Calculated properties

Sn12Cu4Ni8Zr7Sc5 [Cm] / DFT (r2SCAN) / density: 7.19 g/cm³ / cohesive energy: 4.90 eV/atom / states at Fermi level: 0.206 per eV per atom
AlAuZn2Se4 [I-42m] / DFT (r2SCAN) / formation energy: -0.71 eV/atom